| Crystal | System | Functional | Remark | Result |
|---|---|---|---|---|
| initially bare amorphous InGaZnO4, then with 12.0 HCl per nm² added | recoil ejection of Ga(OH2) from the surface, single-trajectory MD, 20.41 eV recoil of the whole Ga(OH2) group along the outward surface normal, 4 Ga-O bonds to the surface, Ga 6.90 Å below the highest atom, 1.16 nm² cell, 0 K, departing fragment including ligands taken along by the kicked atoms and excluding any that broke off | r2SCAN molecular dynamics | may be off, as the trajectory didn't conserve energy well; a learned potential made the glass | force pulling the departing fragment back (at 78.57 fs) 3.66 eV/Å; force pulling the departing fragment back (at 95.56 fs) 6.01 eV/Å; force pulling the departing fragment back (at 122.76 fs) -1.54 eV/Å; force pulling the departing fragment back (at 147.21 fs) -5.27 eV/Å; force pulling the departing fragment back (at 165.12 fs) 0.85 eV/Å; force pulling the departing fragment back (at 180.3 fs) -2.84 eV/Å |
| α-quartz SiO2(0001) with 9.7 geminal silanols per nm² and 6.3 per nm² of OH replaced by chlorine | recoil ejection of SiCl2 from the surface, single-trajectory MD, 27.9 eV recoil of the whole SiCl2 group along the outward surface normal, 2 Si-O bonds to the surface, Si 3.86 Å below the highest atom, 1.44 nm² cell, 0 K, departing fragment including ligands taken along by the kicked atoms and excluding any that broke off | r2SCAN molecular dynamics | - | force pulling the departing fragment back (at 66.77 fs) 4.15 eV/Å; force pulling the departing fragment back (at 80.27 fs) -4.72 eV/Å |
| (-111) facet of monoclinic HfO2, bare before replacement of O by 2 F at 1.5 nm⁻² | recoil ejection of HfF from the surface, outward-normal kick to the whole HfF group incl. shared ligands, 6 Hf-O and 1 F-Hf bonds to the surface, Hf 1.93 Å below the highest atom, 1.31 nm² cell, 0 K, one trajectory, 25.41 eV recoil, departing fragment = kicked atoms plus ligands that stayed on them, minus any that broke away | r2SCAN molecular dynamics | - | force pulling the departing fragment back (at 10.3 fs) 5.59 eV/Å; force pulling the departing fragment back (at 21.68 fs) 5.74 eV/Å; force pulling the departing fragment back (at 33.74 fs) 5.57 eV/Å; force pulling the departing fragment back (at 46.84 fs) 5.14 eV/Å; force pulling the departing fragment back (at 59.18 fs) 4.50 eV/Å; force pulling the departing fragment back (at 73.9 fs) 4.45 eV/Å |